DFT results

- Mo5Ge3C (P63/mcm), neutral vacant C site, supercell size: 36 atoms: DFT-r2SCAN mean density of states in a window of roughly ±0.4 eV centred on E_F 0.776 states/eV per atom